Simulation summary

Crystal  Method  Result
threefold-coordinated oxygen vacancy in HfO2 at Δμ(O) = −2.1 eV  HSE06  thermal trap depth (1st electron) 2.10 eV; relaxation energy E_rel of the first electron 1.28 eV; U parameter of the defect centre 0.515 eV; binding energy (BE) 0.000 eV
threefold-coordinated F adjacent to Ge and Y in ZrO2 at Δμ(O) = −3.7 eV  HSE06  thermal trap depth (1st electron) 1.21 eV; first-electron optical trap depth 2.99 eV; binding energy (BE) 0.694 eV